Computed values

* a shorted capacitor of polar (Pca21) Hf0.5Zr0.5O2 (111) between Ru(0001) electrodes, 6 cation planes thick, ordered alloy, hcp Ru strained to fit the film, abrupt single-domain model, polarization counted from cubic fluorite, with 1/2 O removed for each outermost cation at its top interface, polarized toward the top interface: r2SCAN+rVV10 (remark: the same calculation in HSE06 missed its lab check) Schottky barrier for electrons ΦBn (P away from the contact) 1.75 eV, electron barrier height for polarization directed toward the interface 1.58 eV, depth of the valence-band maximum below the electrode Fermi level (P away from the interface) 2.84 eV, Φp (P pointing toward the interface) 3.01 eV
* short-circuited Mo(110)/Hf₀.₅Zr₀.₅O₂(001)/Mo(110) capacitor with a polar Pca2_1 film, 8 cation planes thick, ordered alloy, bcc Mo strained to fit the film, abrupt single-domain model, polarization counted from cubic fluorite, with Ti in place of all the outermost cations at its top interface, polarized away from the top interface: r2SCAN+rVV10 (remark: the same calculation in HSE06 missed its lab check) Schottky barrier for electrons ΦBn (P away from the contact) 1.27 eV, electron barrier height for polarization directed toward the interface 1.50 eV, depth of the valence-band maximum below the electrode Fermi level (P away from the interface) 3.34 eV, Φp (P pointing toward the interface) 3.11 eV
* a shorted capacitor of polar (Pca21) Hf0.5Zr0.5O2 (001) between W(110) electrodes, 8 cation planes thick, ordered alloy, at +1% biaxial strain, bcc W strained to fit the film, abrupt single-domain model, polarization counted from cubic fluorite: PBEsol with a finer k-mesh on r2SCAN+rVV10 geometries (remark: the same calculation in HSE06 missed its lab check) Schottky barrier for electrons ΦBn (P away from the contact) 1.35 eV, electron barrier height for polarization directed toward the interface 1.62 eV, depth of the valence-band maximum below the electrode Fermi level (P away from the interface) 2.68 eV, Φp (P pointing toward the interface) 2.40 eV
* (001)-oriented SrRuO₃/P4mm-PbTiO₃/SrRuO₃ heterostructure with SrO-terminated electrodes under short-circuit boundary conditions, 17 cation planes thick, ending in TiO2, cubic perovskite SrRuO3 strained to fit the film, abrupt single-domain model, with Sn in place of all the outermost cations at its top interface, polarized away from the top interface: PBEsol with a finer k-mesh on r2SCAN+rVV10 geometries (remark: the same calculation in HSE06 missed its lab check; sensitive to spin; carriers spilled into the film in r2SCAN+rVV10, so barriers and fields reflect a pinned band edge, not the interface) Schottky barrier for electrons ΦBn (P away from the contact) 1.00 eV, electron barrier height for polarization directed toward the interface -0.16 eV, depth of the valence-band maximum below the electrode Fermi level (P away from the interface) 0.61 eV, Φp (P pointing toward the interface) 1.77 eV